Simulation summary

With r²SCAN, we obtain for an O atom (bonded to 3 Ga at 1.86 to 1.89 Å) in amorphous Ga-Zn oxide (Ga:Zn = 1:1) (defect-free, quenched sample 8) (remark: such values missed their lab check; a learned potential made the glass) a quadrupole coupling C_Q of ¹⁷O of 5.43 MHz and a field-gradient asymmetry η of 0.34.
Calculations on an O atom (bonded to 2 In and 1 Ga; 2.02 Å from the defect) at interstitial H (charge -1; as a hydroxyl; nearest metals Ga at 2.7 Å, Zn at 2.7 Å, In at 2.8 Å, In at 3.0 Å and In at 3.2 Å) in In-Ga-Zn oxide (amorphous, 10:1:1 metal atomic ratio) with LAK on r2SCAN geometries (remark: such values missed their lab check; a learned potential made the glass; it may ionize in a larger cell; metals trap two of the electrons, and in HSE06 such forms are almost never as stable as charge +1; includes a lasting rearrangement of the glass) yield a quadrupole coupling C_Q of ¹⁷O of 3.63 MHz.
Calculations on an O atom (bonded to 2 In and 2 Ga; 3.37 Å from the defect) at an O vacancy with one H 3.2 Å away (charge -1; as H on metal; the missing O was bonded to 3 Ga; the metals nearest to the vacant site are Ga at 1.6 Å, In at 1.8 Å, Ga at 2.1 Å, Ga at 3.1 Å and Ga at 3.4 Å) in amorphous indium gallium oxide with an atomic In:Ga ratio of 1:5 with HSE06 on r2SCAN geometries (remark: such values missed their lab check; a learned potential made the glass; metals trap two of the electrons, and in HSE06 such forms are almost never as stable as charge +1) yield a quadrupole coupling C_Q of ¹⁷O of 1.93 MHz.
Calculations on an O atom (bonded to 2 In and 1 Zn; 2.52 Å from the defect) at an O vacancy holding one H (charge -1; as H on metal; the missing O was bonded to 3 In and 1 Ga; nearest metals Ga at 1.8 Å, In at 2.2 Å, In at 2.4 Å, In at 2.5 Å and Ga at 3.4 Å) in In-Ga-Zn oxide (amorphous, 2:1:2 metal atomic ratio) with r²SCAN (remark: such values missed their lab check; a learned potential made the glass; it may ionize in a larger cell; metals trap two of the electrons, and in HSE06 such forms are almost never as stable as charge +1) yield a quadrupole coupling C_Q of ¹⁷O of 4.36 MHz and a field-gradient asymmetry η of 0.07.
With LAK on r2SCAN geometries, we obtain for an O atom (bonded to 2 Ga and 1 Zn; 2.94 Å from the defect) at interstitial H (charge -1; as H on metal; nearest metals Ga at 1.5 Å, Zn at 2.0 Å, Ga at 3.0 Å, Ga at 3.3 Å and Ga at 3.3 Å) in amorphous gallium zinc oxide with an atomic Ga:Zn ratio of 5:1 (remark: such values missed their lab check; a learned potential made the glass; usually not the lowest form at this charge; includes a lasting rearrangement of the glass) a quadrupole coupling C_Q of ¹⁷O of 5.24 MHz.
With HSE06 on r2SCAN geometries, we obtain for an O atom (bonded to 1 In and 2 Ga at 1.83 to 2.15 Å) in amorphous indium gallium oxide with an atomic In:Ga ratio of 2:1 (sample 5, generated by quenching, no defect introduced) (remark: such values missed their lab check; a learned potential made the glass; the sign means little, as η is near 1) a quadrupole coupling C_Q of ¹⁷O of -4.31 MHz.
Calculations on an O atom (bonded to 3 In and 1 Zn; 3.16 Å from the defect) at interstitial H (charge +1; as a hydroxyl; nearest metals In at 2.5 Å, In at 2.6 Å, In at 2.7 Å, In at 2.8 Å and In at 3.2 Å) in amorphous indium zinc oxide with an atomic In:Zn ratio of 5:1 with r²SCAN (remark: such values missed their lab check; a learned potential made the glass) yield a quadrupole coupling C_Q of ¹⁷O of -2.21 MHz and a field-gradient asymmetry η of 0.85.
Calculations on an O atom (bonded to 1 Ga and 3 Zn; 3.51 Å from the defect) at an O vacancy holding one H (charge -1; as H on metal; the missing O was bonded to 1 Ga and 2 Zn; nearest metals Zn at 1.3 Å, Zn at 2.0 Å, Ga at 2.7 Å, Ga at 3.2 Å and Ga at 3.4 Å) in amorphous gallium zinc oxide with an atomic Ga:Zn ratio of 1:2 with LAK on r2SCAN geometries (remark: such values missed their lab check; a learned potential made the glass; metals trap two of the electrons, and in HSE06 such forms are almost never as stable as charge +1) yield a quadrupole coupling C_Q of ¹⁷O of -2.43 MHz.
With HSE06 on r2SCAN geometries, we obtain for an O atom (bonded to 3 In and 1 Zn; 3.81 Å from the defect) at an O vacancy with one H 2.5 Å away (charge -1; as H on metal; the missing O was bonded to 4 In; the metals nearest to the vacant site are In at 1.9 Å, In at 2.0 Å, In at 2.5 Å, In at 2.7 Å and Ga at 3.6 Å) in InGaZnO4 in a low-density amorphous state at 5.53 g/cm³ (remark: such values missed their lab check; a learned potential made the glass; metals trap two of the electrons, and in HSE06 such forms are almost never as stable as charge +1; includes a lasting rearrangement of the glass) a quadrupole coupling C_Q of ¹⁷O of 1.16 MHz.
Calculations on an O atom (bonded to 3 Ga; 2.47 Å from the defect) at interstitial H (charge -1; as H on metal; nearest metals Ga at 1.7 Å, Zn at 1.9 Å, Ga at 2.5 Å, Ga at 2.6 Å and Ga at 3.2 Å) in amorphous In-Ga-Zn oxide (In:Ga:Zn = 1:4:1) with r²SCAN (remark: such values missed their lab check; a learned potential made the glass; usually not the lowest form at this charge) yield a quadrupole coupling C_Q of ¹⁷O of -4.86 MHz and a field-gradient asymmetry η of 0.71.
Calculations on an O atom (bonded to 3 In and 1 Zn; 3.79 Å from the defect) at interstitial H (charge +1; as a hydroxyl; nearest metals Zn at 2.3 Å, Ga at 2.5 Å, Ga at 2.6 Å, In at 2.6 Å and In at 2.9 Å) in amorphous In-Ga-Zn oxide (In:Ga:Zn = 2:1:3) with LAK on r2SCAN geometries (remark: such values missed their lab check; a learned potential made the glass) yield a quadrupole coupling C_Q of ¹⁷O of 2.06 MHz.
With r²SCAN, we obtain for an O atom (bonded to 1 Ga and 2 Zn at 1.79 to 2.00 Å) in amorphous gallium zinc oxide with an atomic Ga:Zn ratio of 2:1 (sample 3, generated by quenching, no defect introduced) (remark: such values missed their lab check; a learned potential made the glass; the sign means little, as η is near 1) a quadrupole coupling C_Q of ¹⁷O of -4.50 MHz and a field-gradient asymmetry η of 0.94.
Calculations on an O atom (bonded to 1 Ga and 3 Zn; 3.00 Å from the defect) at an O vacancy holding one H (charge -1; as H on metal; the missing O was bonded to 2 Ga and 1 Zn; nearest metals Ga at 1.4 Å, Ga at 1.6 Å, Zn at 1.7 Å, Zn at 3.2 Å and Zn at 3.3 Å) in amorphous gallium zinc oxide with an atomic Ga:Zn ratio of 1:5 with HSE06 on r2SCAN geometries (remark: such values missed their lab check; a learned potential made the glass; it may ionize in a larger cell; metals trap two of the electrons, and in HSE06 such forms are almost never as stable as charge +1) yield a quadrupole coupling C_Q of ¹⁷O of -2.01 MHz.
With r²SCAN, we obtain for an O atom (bonded to 3 In and 1 Zn at 1.94 to 2.20 Å) in In-Ga-Zn oxide (amorphous, 4:1:1 metal atomic ratio) (sample 7, generated by quenching, no defect introduced) (remark: such values missed their lab check; a learned potential made the glass) a quadrupole coupling C_Q of ¹⁷O of -2.78 MHz and a field-gradient asymmetry η of 0.63.
With HSE06 on r2SCAN geometries, we obtain for an O atom (bonded to 1 Ga and 2 Zn; 3.82 Å from the defect) at an O vacancy holding one H (charge +1; as H on metal; the missing O was bonded to 1 In and 2 Ga; nearest metals Ga at 1.8 Å, In at 1.9 Å, Ga at 2.8 Å, Ga at 3.3 Å and Ga at 3.4 Å) in In-Ga-Zn oxide (amorphous, 2:3:1 metal atomic ratio) (remark: such values missed their lab check; a learned potential made the glass) a quadrupole coupling C_Q of ¹⁷O of 4.73 MHz.
Calculations on an O atom (bonded to 3 In and 1 Ga at 1.83 to 2.29 Å) in In-Ga-Zn oxide (amorphous, 3:2:1 metal atomic ratio) (sample 3, generated by quenching, no defect introduced) with HSE06 on r2SCAN geometries (remark: such values missed their lab check; a learned potential made the glass) yield a quadrupole coupling C_Q of ¹⁷O of -3.43 MHz.
Calculations on an O atom (bonded to 2 In and 2 Zn at 2.04 to 2.22 Å) in In-Ga-Zn oxide (amorphous, 1:2:1 metal atomic ratio) (sample 6, generated by quenching, no defect introduced) with r²SCAN (remark: such values missed their lab check; a learned potential made the glass; the sign means little, as η is near 1) yield a quadrupole coupling C_Q of ¹⁷O of -1.94 MHz and a field-gradient asymmetry η of 0.96.
With r²SCAN, we obtain for an O atom (bonded to 2 In and 3 Zn; 2.96 Å from the defect) at interstitial H (charge -1; as H on metal; nearest metals Zn at 1.6 Å, Zn at 1.7 Å, In at 2.8 Å, Zn at 2.8 Å and Zn at 3.3 Å) in amorphous indium zinc oxide with an atomic In:Zn ratio of 1:2 (remark: such values missed their lab check; a learned potential made the glass; usually not the lowest form at this charge) a quadrupole coupling C_Q of ¹⁷O of -3.17 MHz and a field-gradient asymmetry η of 0.38.
Calculations on an O atom (bonded to 3 Ga at 1.81 to 1.86 Å) in amorphous form of Ga2O3 (sample 7, generated by quenching, no defect introduced) with r²SCAN (remark: such values missed their lab check; a learned potential made the glass) yield a quadrupole coupling C_Q of ¹⁷O of 5.35 MHz and a field-gradient asymmetry η of 0.13.
With HSE06 on r2SCAN geometries, we obtain for an O atom (bonded to 1 In and 3 Zn at 1.96 to 2.08 Å) in amorphous In-Zn oxide (In:Zn = 2:1) (defect-free, quenched sample 8) (remark: such values missed their lab check; a learned potential made the glass) a quadrupole coupling C_Q of ¹⁷O of -1.91 MHz.
Calculations on an O atom (bonded to 2 Ga and 1 Zn at 1.80 to 2.00 Å) in amorphous In-Ga-Zn oxide (In:Ga:Zn = 1:3:2) (defect-free, quenched sample 6) with HSE06 on r2SCAN geometries (remark: such values missed their lab check; a learned potential made the glass; the sign means little, as η is near 1) yield a quadrupole coupling C_Q of ¹⁷O of 5.61 MHz.
Calculations on an O atom (bonded to 2 In and 1 Zn at 1.84 to 2.04 Å) in In-Ga-Zn oxide (amorphous, 3:1:1 metal atomic ratio) (sample 8, generated by quenching, no defect introduced) with r²SCAN (remark: such values missed their lab check; a learned potential made the glass) yield a quadrupole coupling C_Q of ¹⁷O of 5.41 MHz and a field-gradient asymmetry η of 0.10.
With HSE06 on r2SCAN geometries, we obtain for an O atom (bonded to 2 In and 2 Ga at 1.90 to 2.31 Å) in amorphous In-Ga oxide (In:Ga = 1:1) (defect-free, quenched sample 7) (remark: such values missed their lab check; a learned potential made the glass) a quadrupole coupling C_Q of ¹⁷O of 2.92 MHz.
Calculations on an O atom (bonded to 2 In and 1 Ga; 2.73 Å from the defect) at an O vacancy (charge +2; the missing O was bonded to 2 In and 1 Ga; nearest metals Ga at 2.3 Å, In at 2.5 Å, In at 2.5 Å, Ga at 2.6 Å and In at 2.9 Å) in amorphous In-Ga oxide (In:Ga = 3:1) with HSE06 on r2SCAN geometries (remark: such values missed their lab check; a learned potential made the glass) yield a quadrupole coupling C_Q of ¹⁷O of 5.65 MHz.